First-principles data

Calculations on In3AsSb2 (Cc, no. 9) (P1 order with 56% unlike pairs) with SevenNet-l3i5 (machine-learned potential) yield a volume per atom of 34.2 Å^3/atom.
Calculations on HgZnSSe (P3m1, no. 156) with PBE+U yield a volume per atom of 24.7 Å^3/atom.